First-principles data

## rhombohedral TiNiAl₅ (R3m), Zr(Ti) defect, 1 in 4
GGA-PBEsol results
substitution energy E_sub: 0.22 eV

## CdZn3O4 (I-42m), Sb substituting for Cd, 1 in 4
MACE-MPA-0 (machine-learned potential) results
substitution energy E_sub: 1.22 eV

## orthorhombic La₂Au₄AgGa₃ (C222), Li(Au) defect (site 2 of 3), 1 in 12
r²SCAN results
substitution energy E_sub: 0.31 eV

## rhombohedral LN (R3c), Ir(Nb) defect, 1 in 8
SOGGA results
remark: doubtful: it includes the strain energy of another functional's geometry
substitution energy E_sub: 8.03 eV